Simulation summary

crystal & case & method & remark & solute trapping energy at the most stable trap site relative to an interstitial site in bulk Mo, negative if trapped [eV] \\
\hline
B at the Mo(110)/TaN(0001) coincidence interface with N-terminated WC-type TaN & one solute per 1.05 nm² of interface, lattice-matched at 15:14 surface cells with a 0.4° twist, mismatch strain of 1.4% and -0.7% taken up by TaN & PBEsol & not checked against measurements; an idealized interface, with no sites tried inside the TaN & -1.89 \\